| Formula | Space group | Case | Theory | Density of states within about 0.4 eV of the Fermi energy [states/eV per atom] |
|---|---|---|---|---|
| HfMoC | P31m | B substituting for C (site 1 of 2), 1 in 9 | vdW-DF | 0.542 |